bare TiN(100) surface versus an amorphous HfO₂ surface with 6.7 OH per nm², initial uptake of MoO2Cl2 after the inhibitor butylphosphonic acid (100 Pa; a full layer wherever it stays), precursor at 10 Pa by transition-state theory on optB88-vdW//r2SCAN+rVV10 (no better than guessing on published processes) (remark: r2SCAN+rVV10 missed its lab check on sticking probabilities; first steps on ideal surfaces, not a film's selectivity; one patch of a glass that a learned potential made; the limits are for a further step that takes 1 s or no time; this approach missed its lab check on selectivity; uptake on HfO2 is rough; uptake on TiN(100) is rough) -> lower bound of log10 of the TiN(100)-to-HfO₂ uptake-rate ratio at 250 °C -35.0, lower bound of log10 of the TiN(100)-to-HfO₂ uptake-rate ratio at 400 °C -30.4, lower bound of log10 of the TiN(100)-to-HfO₂ uptake-rate ratio at 550 °C -27.6, upper bound of the log10 uptake-rate ratio of TiN(100) to HfO₂ at 250 °C -22.0, upper bound of the log10 uptake-rate ratio of TiN(100) to HfO₂ at 400 °C -17.3, upper bound of the log10 uptake-rate ratio of TiN(100) to HfO₂ at 550 °C -14.3